Within LDA, In4AlSb2P3 (space group Cm) is found to have a formation energy referenced to the Imm2 phases of In$_{4}$AlSb$_{5}$ and In$_{4}$AlP$_{5}$ of 32.08 meV atom⁻¹.
In$_{4}$AlSb$_{3}$P$_{2}$ (space group Cm, No. 8) was studied in LDA, where its formation energy referenced to the Imm2 phases of In$_{4}$AlSb$_{5}$ and In$_{4}$AlP$_{5}$ equals 30.89 meV atom⁻¹.